Computed values

Crystal & Case & Method & Remark & Mean Born effective charge of H along a [e] & Mean Born effective charge of H along b [e] & Mean Born effective charge of H along c [e] \\
\hline
8-formula-unit perovskite SrZrO3 cell containing 1 In in place of Zr and 1 H on interstitial sites & most stable configuration found, fully relaxed, P1 symmetry, pseudocubic a ≤ b ≤ c & PBEsol on r²SCAN+rVV10 geometries & not checked against measurements & 0.74 & 0.31 & 0.77 \\